First-principles data

When K4TiO4 (P-1, #2) is calculated with HSE06 hybrid DFT, the calculated band gap is 4.71 eV.
We ran r2SCAN meta-GGA on La4RhPd3 (Pmm2) and found that its calculated band gap is 0.00 eV.